Calculated properties

Q: What does ωB97X-D3(BJ) give for gaseous AsMe2(NEtMe)⁺ (doublet, cation of: (ethylmethylamino)dimethylarsine)?
A: The centre-to-ligand As–C distance is 1.929 angstrom, the As–N distance is 1.818 angstrom, the C–As–C angle is 104 degrees and the C–As–N angle is 103 degrees.